{"formula": "α-cristobalite SiO2(101) with 4.9 single silanols per nm²", "case": "etch step (*O)3SiBr + H2O(g) → (*O)3Si(OH) + HBr(g) (H2O replacing Br), 1.63 nm² cell", "xc": "transition-state theory on RPBE//r2SCAN+rVV10", "remark": "r2SCAN+rVV10 missed its lab check on barriers; a higher saddle may lie on the way", "log10 of the rate of crossing the barrier in s⁻¹ (from the gas at 1 Torr, per free site, 25 °C)": -15.3, "log10 of the rate of crossing the barrier in s⁻¹ (from the gas at 1 Torr, per free site, 250 °C)": -8.3, "log10 of the rate of crossing the barrier in s⁻¹ (from the gas at 1 Torr, per free site, 600 °C)": -4.4, "log10 of the rate constant of crossing the barrier in s⁻¹ (from the adsorbed state, 25 °C)": -9.2, "log10 of the rate constant of crossing the barrier in s⁻¹ (from the adsorbed state, 250 °C)": -0.5}
{"formula": "one-OH-one-H-per-dimer Si(100)-(2×1) with all OH on the same side of the row", "case": "etch step (*Si)2(*SiH)Si(OH) + HBr(g) → (*Si)2SiBr(OH) + *SiH2 (HBr breaking the Si-Si dimer bond), 1.18 nm² supercell", "xc": "transition-state theory on ωB97M-V//r2SCAN+rVV10 with a CCSD(T) cluster correction", "remark": "r2SCAN+rVV10 missed its lab check on barriers", "log10 of the rate of crossing the barrier in s⁻¹ (from the gas at 1 Torr, per free site, 25 °C)": -11.0, "log10 of the rate of crossing the barrier in s⁻¹ (from the gas at 1 Torr, per free site, 250 °C)": -5.2, "log10 of the rate of crossing the barrier in s⁻¹ (from the gas at 1 Torr, per free site, 600 °C)": -2.0, "log10 of the rate constant of crossing the barrier in s⁻¹ (from the adsorbed state, 25 °C)": -6.4, "log10 of the rate constant of crossing the barrier in s⁻¹ (from the adsorbed state, 250 °C)": 2.0, "log10 of the rate constant of crossing the barrier in s⁻¹ (from the adsorbed state, 600 °C)": 6.4}